Computed values

rev-vdW-DF2 on r²SCAN+rVV10 geometries run on one In atom on free-standing monolayer 1H-WSe2 with a vacancy of one W and three of its Se neighbours (cut from the upper face) (remark: the same calculation in r2SCAN+rVV10 missed its lab check) finished: binding energy (at its deepest site, against the free atom, positive if bound) = 2.35 eV, energy relative to the free atom (at the transition state for passing through) = -1.83 eV, energy relative to an adatom on the pristine sheet (at its deepest site) = -1.64 eV, energy relative to an adatom on the pristine sheet (at the transition state for passing through) = -1.12 eV
HSE run on GaN, hydrogen in an interstitial position adjacent to a scandium substitutional on gallium, N↑ − N↓ equivalent to 1 μB at q = 0 and 0 μB at q = -1 (remark: one charge is never the lowest (negative U); the pair isn't bound at some charges) finished: mass-weighted displacement ΔQ between the charge states (0/-1) = 1.94 amu^½ Å, largest displacement of an atom between the charge states (0/-1) = 0.27 Å
r²SCAN run on wurtzite AlN (space group P63mc), Si on Al's site, net spin 1 μB at charge 0 and 0 μB at charge -1 (remark: one charge is never the lowest (negative U); from an extrapolated curve; such barriers missed their lab check, and real ones can be far lower) finished: Marcus capture barrier (electron capture at charge 0) = 0.37 eV, Marcus capture barrier (hole capture at charge -1) = 1.76 eV
r²SCAN+rVV10//rev-vdW-DF2 run on elementary step CHC* + * → CH* + C* on W(110) (remark: not checked against measurements) finished: reaction energy (each species adsorbed separately) = -0.22 eV
transition-state theory on r²SCAN+rVV10 run on H-covered Ge(001)-2×1, reaction Si (second layer) + Ge (top layer) → Si (top layer) + Ge (second layer) (direct exchange between the top two layers; the two bonded atoms swap places directly, with no adatom or vacancy to help), 2.56 nm² cell (remark: not checked against measurements) finished: log10 of the rate constant of crossing the barrier in s⁻¹ (300 °C) = -12.6, log10 of the rate constant of crossing the barrier in s⁻¹ (400 °C) = -8.6, log10 of the rate constant of crossing the barrier in s⁻¹ (500 °C) = -5.6
r²SCAN+rVV10//rev-vdW-DF2 run on the reaction acac* + CH3OH* → Hacac* + CH3O* on Ir(111), Hacac: acetylacetone (enol), acac: acetylacetonate (remark: the same calculation in rev-vdW-DF2 missed its lab check; the top lies below the separated reactants or products) finished: activation barrier from the separately adsorbed reactants = 0.07 eV
r²SCAN+rVV10 run on initially bare MgO(100), after adsorbing 2.8 HBr per nm², 1.41 nm² cell (remark: a rebuilt layer, which a real surface needn't reach) finished: mean Bader charge before the modification (surface O bonded to 1 H of the added atoms) = -1.74 e, mean Bader charge after the modification (surface O bonded to 1 H of the added atoms) = -1.53 e, mean length of the intact back bonds to Mg before the modification (surface O bonded to 1 H of the added atoms) = 2.103 Å, mean length of the intact back bonds to Mg after the modification (surface O bonded to 1 H of the added atoms) = 2.163 Å
r²SCAN run on amorphous In-Ga-Zn oxide (In:Ga:Zn = 4:2:3), In atom (bonded to 6 O; 2.77 Å from the defect) (the higher in shift of 2 such) at interstitial H (charge -1; as a hydroxyl; nearest metals Zn at 2.4 Å, Zn at 2.6 Å, Ga at 2.7 Å, In at 2.8 Å and In at 2.8 Å) (remark: not checked against measurements; a learned potential made the glass; metals trap two of the electrons, and in HSE06 such forms are almost never as stable as charge +1; without the cell's charged background, about 0.2 eV higher per unit of positive charge; with the core hole its sign may differ) finished: initial-state In 1s binding-energy shift (relative to its element's mean in the defect-free film) = 0.29 eV, initial-state In 1s binding-energy shift (relative to the same atom without the defect) = 0.23 eV
LAK with a full core hole on r²SCAN geometries run on amorphous 5:1:3 indium-gallium-zinc oxide, O atom (neighbours In at 2.08 Å (which has 5 O), In at 2.16 Å (6 O), In at 2.19 Å (5 O), In at 2.33 Å (6 O); 2.54 Å from the defect) at an O vacancy (charge 0; the missing O was bonded to 3 In and 1 Zn; nearest metals Zn at 1.6 Å, In at 2.0 Å, In at 2.2 Å, In at 2.4 Å and In at 3.6 Å) (remark: such values missed their lab check; a learned potential made the glass; it may ionize in a larger cell) finished: shift of the onset of the O K-edge absorption (relative to the same atom without the defect) = -0.37 eV, shift of the centroid of the O K-edge absorption (relative to the same atom without the defect) = -0.14 eV
RPBE on r²SCAN+rVV10 geometries run on one In atom on free-standing graphene with a four-atom hole (one C and its three neighbours) whose 6 rim atoms each carry one H (remark: not checked against measurements) finished: barrier to pass through the sheet from where it lands = 2.25 eV
ωB97M-V//ωB97X-D3(BJ) run on the gas-phase dissociation RuO2I2 → RuO2I + I (remark: not checked against measurements) finished: bond dissociation energy at 0 K = 1.41 eV
GGA-PBEsol run on La/Ta co-doped tetragonal HfO2 (P42/nmc) with 12.5% La and 12.5% Ta on the cation sites, zero stress, one Hf24La4Ta4O64 special quasirandom structure (SQS) (remark: not checked against measurements; the tetragonal cell is distorted, and is tetragonal only on average) finished: mean optical permittivity = 5.21
r²SCAN on HSE06 geometries run on Si, iron in an interstitial position adjacent to zinc at a substitutional site, charge -1, spin 3/2, about C3v symmetry, nucleus: Si with 4 Si at 2.35 to 2.39 Å and 1 Fe at 2.80 Å, 2.8 Å from the atom with the most spin, mean of 3 alike (remark: the isotropic part lacks core polarization) finished: isotropic ²⁹Si hyperfine coupling a = -6.33 MHz, axial ²⁹Si hyperfine coupling b (A∥ = a + 2b) = 0.94 MHz
harmonic transition-state theory on r²SCAN+rVV10//rev-vdW-DF2 run on dissociation of adsorbed HCOO into adsorbed HCO and O on Ru(10-11) (remark: the same calculation in rev-vdW-DF2 missed its lab check on barriers) finished: log10 of the forward rate constant in s⁻¹ (200 °C) = 5.0, log10 of the forward rate constant in s⁻¹ (300 °C) = 6.3, log10 of the forward rate constant in s⁻¹ (400 °C) = 7.2, log10 of the backward rate constant in s⁻¹ (300 °C, per site at unit coverages) = -0.2
DD-r²SCAN run on 4H-SiC (space group P63mc), silicon–carbon divacancy, carbon and silicon sites both quasi-cubic, net magnetic moments of 1 and 0 μB for charge states -1 and -2 respectively, charge state -2 in a metastable configuration finished: mass-weighted displacement ΔQ between the charge states (-1/-2) = 0.78 amu^½ Å, largest displacement of an atom between the charge states (-1/-2) = 0.08 Å
DFT-LDA run on Pca21-phase ZrO2 in which Ce fills adjacent cation planes normal to b in turn, on 12.5% of the cation sites, Zr28Ce4O64 cell at zero stress, coherent polarization reversal in which polar layers become spacers and vice versa (remark: the same calculation in r2SCAN+rVV10 missed its lab check; real films switch at far lower fields) finished: intrinsic coercive field from the path's steepest slope (forward) = 5.7 MV/cm, intrinsic coercive field from the path's steepest slope (backward) = 5.7 MV/cm